compound & symmetry & system & method & remark & result \\
\hline
bare In0.5Ga0.5As(110) & - & etch step *GaF + HF(g) → *GaF-F + H (on 1 As) (HF splitting its H-F bond; once the site has reacted with 1 HF), 1.46 nm² cell & r²SCAN+rVV10 & the alloy is an ordered stand-in; charges from the smooth valence density & Bader charge of the reacting Ga atom at the transition state 1.28 e; Bader charge of the reacting As atom at the transition state -0.68 e; Bader charge of the reacting F atom at the transition state -0.75 e; Bader charge of the reacting H atom at the transition state 0.36 e \\
clean wurtzite ZnO(10-10) surface & - & reaction Ta(NMe2)5 → Ta(NMe2)4* + NMe2* (dissociative adsorption), cell cross-section 1.34 nm² parallel to the surface & r²SCAN+rVV10 & crowded by its periodic images & Bader charge of the reacting Zn atom at the transition state 1.25 e; Bader charge of the reacting O atom at the transition state -1.31 e; Bader charge of the reacting Ta atom at the transition state 2.68 e; Bader charge of the reacting N atom at the transition state -1.16 e \\
α-cristobalite SiO2(101) with 4.9 single silanols per nm² & - & Ta atom (bonded to 5 I, and to O of the surface) of intact adsorbed TaI5, coverage 0.61 per nm² & r²SCAN ΔSCF on r²SCAN+rVV10 geometries & its lab check passed, but had no case like this; its calibration, in a metal, may not carry over; less sure for a transition metal in a compound & Ta 4f7/2 BE (vs. E_vac of the adsorbate-free surface, one-point calibration to experiment) 32.00 eV \\
Ga2O3 (gallia) & R-3c & α-Al2O3 structure type, tensile axis ∥ [0001], other σij = 0 & r2SCAN meta-GGA & - & dilatation at 1% applied strain in tension 0.6 %; dilatation at 2.5% applied strain in tension 1.4 %; dilatation at 5% applied strain in tension 2.8 %; dilatation at 7.5% applied strain in tension 4.3 %; dilatation at 10% applied strain in tension 5.8 % \\
rutile germanium oxide & - & gold substituting for germanium, charge 0, spin 1/2, about C2h symmetry, nucleus: Ge with 6 O at 1.86 to 1.91 Å, 3.47 Å from the atom with the most spin, mean of 4 alike & PBEsol on HSE06 geometries & - & ⁷³Ge quadrupolar coupling constant 18.0 MHz; net unpaired spin inside the atomic Voronoi polyhedron 0.002 electrons \\
dimerized Ge(100)-(2×1) slab with one Ge–SH and one Ge–H bond per dimer (all Ge–SH on the same side of the row) & - & band of the Ge-S stretch of S bonded to Ge and Hf (mixed with the Hf-S stretch of S bonded to Ge and Hf; one mode per cell) at the reacting site after the step S-H* + Hf(NMe2)4 → S-Hf(NMe2)3* + HNMe2, cell covering 1.3 square nanometres & DFT (PBEsol) & not checked against measurements; the product may have lower forms & per-cell infrared absorption intensity for light polarized normal to the surface 36 km/mol \\
6-cation-layer unsupported (101) slab of anatase TiO2 (space group I41/amd) & - & (2×1) surface supercell, unpassivated, 2 Gd_Ti + 1 V_O per 39 Å², dopants in the top cation layer & LDA on r²SCAN+rVV10 geometries & not checked against measurements & solution energy (taking up bixbyite Gd2O3 and giving off rutile TiO2) 0.680 eV per Gd; Δ(E_vac,near − E_vac,far) on doping (faces near to and far from the dopants) -1.29 eV \\
beta-silicon nitride & P63/m & defect pair of hydrogen in an interstitial position and magnesium substituting for silicon, net magnetization 1 μB (q = 0), 0 μB (q = -1), metastable geometry for q = 0 & HSE06 hybrid DFT & from an extrapolated curve; such barriers missed their lab check, and real ones can be far lower & classical hole capture barrier at charge -1 from the configuration coordinate diagram 0.00 eV; Eb (Marcus), hole capture, q = -1 0.01 eV \\
reaction SiH3Cl* → SiH2Cl* + H* on Si-terminated IrSi(011) (axes b < a < c) precovered with 2.5 CH2CHCH2 per nm² & - & 1.57 nm² of surface per periodic cell & harmonic transition-state theory on rev-vdW-DF2 & this method missed its lab check on clean surfaces' barriers; the layer rearranges into a higher form than its reference, and a lower one may exist; DFT didn't follow the whole path & log10(k1/s⁻¹), forward step, T = 200 °C 7.7; log10(k1/s⁻¹), forward step, T = 300 °C 8.3; log10(k1/s⁻¹), forward step, T = 400 °C 8.7; log10 of the site-normalized backward rate constant in s⁻¹ at unit coverages, 300 °C -8.7; log10 of the unblocked reaction probability per gas-surface encounter at 300 °C (no blocking by the layer) -4.5 \\
In–O bond scission in aqueous In(OH)2(H2O)-OIn(OH)2(H2O), a molecular model of In2O3, by H2O with the aid of NH3 & - & with 3 extra water molecules treated explicitly, 1 mol L⁻¹ etchant, via hydrolysis & ωB97M-V/SMD//B3LYP-D4 & this method missed its lab check; includes the metal's uptake of water; the metal may hold too few waters; forms with a further bridge, which can be much lower, were left out & complexation free energy at 25 °C (reactant complex minus separated reactants) -52.4 kJ/mol; ΔGPC relative to isolated reactants (T = 25 °C) -17.5 kJ/mol \\
Si-N bond scission by aqueous H3PO4 in Si(OH)3-NHSi(NH2)3 (a model cluster for Si3N4) & - & 3 additional explicit water molecules, 1 M etchant, associative mechanism & LC-ωPBE-D3(BJ)/SMD//B3LYP-D4 & this method missed its lab check & complexation free energy at 25 °C (reactant complex minus separated reactants) -21.0 kJ/mol; activation free energy from the separated reactants to the first transition state (Si–O bond formation) at 25 °C 30.2 kJ/mol; ΔG of the adduct intermediate with respect to the separate reactants at 25 °C -11.8 kJ/mol; ΔGPC relative to isolated reactants (T = 25 °C) -57.0 kJ/mol \\
4H-silicon carbide & - & defect pair of fluorine substituting for carbon and beryllium substituting for silicon, 4H polytype, charge 0, spin 1/2, on the hexagonal site of Si and the quasi-cubic site of C, about C1 symmetry, nucleus: Si with 4 C at 1.87 to 1.89 Å, 2.92 Å from the atom with the most spin & PBEsol on HSE06 geometries & this charge is never the stable one; the isotropic part lacks core polarization & isotropic hyperfine interaction with the ²⁹Si nucleus -42.1 MHz; ²⁹Si dipolar hyperfine coupling T (A∥ = a_iso + 2T) -1.66 MHz \\
amorphous In-Ga-Zn oxide (In:Ga:Zn = 3:2:1) & - & O atom (bonded to 1 In, 1 Ga and 1 Zn at 1.85 to 2.16 Å), defect-free, quenched sample 5 & r2SCAN meta-GGA & such values missed their lab check; a learned potential made the glass & ¹⁷O quadrupole coupling C_Q (eQV_zz/h) 4.47 MHz; quadrupole asymmetry parameter η 0.65 \\
Mo3Al & Pm-3n & tin substituting for aluminum & r2SCAN meta-GGA & not checked against measurements & heat of solution of tin (references: bulk Sn and bulk Al) 1.17 eV \\
2H-MoS2 & P63/mmc & Re on Mo's site next to interstitial H, 2H polytype, at the measured lattice, charge 0, Cs symmetry, local vibrational mode: the 2nd highest of 3, a bend or wag of H across its bond to S & r2SCAN meta-GGA & - & H→D isotope shift of the defect's harmonic vibrational frequency -238.1 cm-1; H/D wavenumber ratio in the harmonic approximation on deuteration of the defect 1.398 \\
non-crystalline In-Ga oxide of metal composition In:Ga = 3:1 & - & In atom (bonded to 5 O; 2.03 Å from the defect) at an O vacancy (charge +2; the missing O was bonded to 3 In and 1 Ga; nearest metals In at 2.0 Å, In at 2.0 Å, Ga at 2.2 Å, In at 2.6 Å and Ga at 3.7 Å) & HSE06 on r²SCAN geometries & such values missed their lab check, which had only other elements; a learned potential made the glass & ¹¹⁵In NMR quadrupolar coupling parameter C_Q -184 MHz \\
C vacancy near the SiO2/4H-SiC(1-100) interface & - & in 4H-SiC, d = 5.6 Å from interface 2, site CN = 4 (Si) & HSE06 hybrid DFT & one site in one model; this method missed its lab check & vertical (+1 → 0) level relative to the valence band maximum of 4H-SiC 2.35 eV; E(q = 0, geometry of q = +1) − E(q = 0, relaxed geometry) 0.67 eV; vertical (0 → +1) level relative to the valence band maximum of 4H-SiC 0.94 eV; E(q = +1, geometry of q = 0) − E(q = +1, relaxed geometry) 0.74 eV; offset ΔQ of the potential energy minima in the configuration coordinate diagram, +1/0 2.4 amu^½ Å \\
ordered In0.5Al0.5P & P-4m2 & titanium in an interstitial position & HSE06 hybrid DFT & a lower state may be missing; this method missed its lab check on levels & zero-phonon line (ZPL) for electron capture at q = +2 1.38 eV; E_rel (e⁻ capture at q = +2) 0.63 eV; emission maximum assuming radiative electron capture by a center of charge +2 0.75 eV; FWHM at 300 K of the luminescence from electron capture by a centre of charge +2 0.43 eV \\
polar orthorhombic (Pca21) Hf0.5Zr0.5O2 with Ce on 12.5% of the cation sites & - & biaxially strained (-2%) (111) film, single Hf14Zr14Ce4O64 SQS, coherent polarization reversal, O-crossing path through Pbcm (cation planes traversed) & HSE06 on r²SCAN+rVV10 geometries & not checked against measurements & ferroelectric switching barrier 164.0 meV per formula unit \\
non-crystalline Ga-Zn oxide of metal composition Ga:Zn = 1:5 & - & Ga atom (bonded to 4 O at 1.81 to 1.87 Å) (the 3rd highest in coupling of 3 such), pristine structure from quench run 6 & r2SCAN meta-GGA & such values missed their lab check; a learned potential made the glass & ⁷¹Ga quadrupole coupling C_Q (eQV_zz/h) -15.1 MHz; quadrupole asymmetry parameter η 0.59 \\
Al3Zr (zirconium trialuminide) & Pm-3m & defect pair of a missing zirconium atom and carbon in an interstitial position & DFT (PBEsol) & not checked against measurements & formation energy above that of the most favorable C site, at the Al-rich extreme where the formation energy of a native defect falls to zero 0.08 eV; formation energy above that of the most favorable C site, at the Zr-rich extreme where the formation energy of a native defect falls to zero 1.43 eV; formation energy above that of the most favorable C site, for chemical potentials at the middle of their allowed range 0.76 eV \\
the gas-phase dissociation SnMe2(NMe2)⁺ → SnMe2 + NMe2⁺ (rearranged) & - & - & ωB97M-V//ωB97X-D3(BJ) & not checked against measurements & D(0 K) 1.28 eV \\
freestanding GaN thin film with (0001) orientation and 7 cation layers derived from the wurtzite structure (P63mc) & - & 2×2 slab, 3 OH⁻ on the positive face and 3 H⁺ on the negative face, 1 In on the Ga sublattice per 35 Å² cell, in the outermost cation layer next to the OH⁻-covered face & r²SCAN on r²SCAN+rVV10 geometries & the same calculation in r2SCAN+rVV10 missed its lab check & E_seg of In from mid-film, negative = favorable -1.355 eV per In \\
subsurface interstitial Cl under the Si-terminated hexagonal MoSi2(10-11) surface & - & 1.4 Cl atoms/nm², most stable site up to 2.15 Å deep & BEEF-vdW on rescaled rev-vdW-DF2 geometries & the same calculation in rev-vdW-DF2 missed its lab check on pure metals; metastable, as a structure with a displaced host atom lies over 1 eV lower & absorption energy E_abs of Cl referenced to HCl(g) − 1/2 H2(g) (negative when exothermic) 6.69 eV; ΔE vs. Cl(ads) 7.83 eV \\